Computed values

F$_7$LiSb$_2$ (Pnma, orthorhombic)
functional: HSE06
calculated band gap: 5.93 eV

Cs2WO4 (C2/m)
functional: r2SCAN
electron mass (along b): 0.46 m_e
electron mass (at 8° from a): 0.50 m_e
electron mass (at 8° from the normal to the ab plane): 0.64 m_e

NdRuGe (P4/nmm)
functional: r2SCAN
colour CIELAB (L*): 75
colour CIELAB (a*): -6
colour CIELAB (b*): 3
colour CIELAB (C*): 7

BaH$_6$Ni (R-3m, rhombohedral)
functional: r2SCAN shifted to the HSE06 gap
refractive index at long wavelengths: 2.09
electronic permittivity: 4.35
refractive index at 589 nm: 2.20
birefringence at long wavelengths: 0.022
birefringence at 589 nm: 0.032
Abbe number: 12

Ti2Pd2AlSb (I-42d)
functional: r2SCAN
formation energy: -0.66 eV/atom

Al$_4$HfZn (Cmmm, orthorhombic)
functional: r2SCAN
plasma frequency: 4.92 eV
rms Fermi velocity: 6.66 ×10⁵ m/s
resistivity times mean free path: 14.7 ×10⁻¹⁶ Ω m²
lowest plasma frequency: 4.06 eV
highest plasma frequency: 5.84 eV
resistivity times mean free path along best axis: 11.5 ×10⁻¹⁶ Ω m²

AsCa$_3$Sb (Cmce, orthorhombic)
functional: HSE06
calculated band gap: 0.26 eV

Cu$_4$Ti$_2$Zn (Immm, orthorhombic)
functional: r2SCAN
permittivity at 633 nm (ε1): -8.1
permittivity at 633 nm (ε2): 22

Br$_8$Cs$_2$Np (C2/m, monoclinic)
functional: r2SCAN+rVV10
magnetisation: 0.073 T

ClSbSe$_2$Sr$_4$ (I4/mmm, tetragonal)
functional: r2SCAN+rVV10 shifted to the HSE06 gap
refractive index at long wavelengths: 2.35
electronic permittivity: 5.52
refractive index at 589 nm: 2.69
birefringence at long wavelengths: 0.049
birefringence at 589 nm: 0.050
onset of direct absorption at 1 per μm: 1.77 eV

O$_3$Pb$_2$ (R-3, rhombohedral)
functional: r2SCAN
elastic constant (C11): 126 GPa
elastic constant (C12): 60.1 GPa
elastic constant (C13): 23.0 GPa
elastic constant (C33): 16.7 GPa
elastic constant (C44): 17.4 GPa
elastic constant (C14): 4.6 GPa

BiSSc$_2$ (R3m, rhombohedral)
functional: r2SCAN
reflectance (450 nm): 42 %
reflectance (550 nm): 47 %
reflectance (633 nm): 53 %
reflectance (650 nm): 54 %

AuSbSrTe$_3$ (P2$_1$/m, monoclinic)
functional: r2SCAN+rVV10
distance to the next valence band: 0.32 eV

Am$_2$Ba$_3$CaO$_9$ (P-3m1, trigonal)
functional: r2SCAN
field gradient Vzz (Ca): -0.068 ×10²¹ V/m²
field gradient's asymmetry (Ca): 0.00
quadrupole coupling size (Ca): 0.067 MHz
highest NQR line (Ca): 0.014 MHz

Fe$_7$Mn$_6$ (R-3m, rhombohedral)
functional: r2SCAN
resistivity times mean free path along worst axis: 149 ×10⁻¹⁶ Ω m²

MgPt$_2$Zn$_2$ (P4/mbm, tetragonal)
functional: r2SCAN
reflectance (450 nm): 52 %
reflectance (550 nm): 55 %
reflectance (633 nm): 57 %
reflectance (650 nm): 57 %